First-principles data

r2SCAN predicts that CuGaTeSe (Pmm2, orthorhombic) has a bulk modulus K of 61 GPa.
r2SCAN gives Cs4CdIn2Si20 (P42/mmc, tetragonal) (temperature: 300) a maximum directional lattice thermal conductivity at 300 K from the Boltzmann transport equation with r2SCAN of 5.32 W/(m·K), an isotope-pure κph at T = 300 K, averaged over directions (BTE, r2SCAN) of 5.28 W/(m·K), a Γ_4ph/Γ_total of heat-carrying phonons at 300 K (r2SCAN, BTE) of 4.4 %, a phonon mean free path at which the normalized cumulative κL reaches 0.5 (BTE with r2SCAN, T = 300 K) of 233.1 nm, a lattice thermal conductivity along the a axis at 300 K from the Boltzmann transport equation with r2SCAN of 5.14 W/(m·K) and a κ_lat,b (300 K, BTE, r2SCAN) of 5.14 W/(m·K).
Boltzmann equation in r2SCAN predicts that LiZnGaGeP2S2 (P-421m, tetragonal) has an off-diagonal fraction κOD/κL at 300 K (BTE, r2SCAN) of 0.72 %, a lattice thermal conductivity anisotropy κ_max/κ_min at 300 K (r2SCAN) of 1.1, a lattice thermal conductivity along the least conductive direction at 300 K (r2SCAN) of 16.59 W/(m·K), a mean phonon Γ/ω (r2SCAN, 300 K) of 0.9 % and an isotropic average of the lattice thermal conductivity tensor at 300 K (Boltzmann transport, r2SCAN meta-GGA) of 17.68 W/(m·K).
r2SCAN gives the LiTl2IrO6 (101) surface (P21/c, monoclinic) a work function of 5.0 eV.
r2SCAN predicts that Dy3LuO6 (Ia-3, cubic) has a ΔHf of -3.9 eV per atom.
r2SCAN+rVV10 gives BiInTe2 (R-3m) an atomic volume of 33 Å³/atom.
r2SCAN predicts that ScHfAl (P63/mmc, hexagonal) has a site magnetic moment (max.) of 0.47 μ_B, a spontaneous magnetization of 0.26 T, a spin polarization ratio at the Fermi energy (absolute value) of 7 % and a ferromagnetic stabilization energy relative to the lowest competing magnetic order of 4 meV per magnetic atom.
MS2 predicts that DyTiO2N (Pna21) (remark: 4f moments left out) has a net spin moment of 0.0 μB/atom.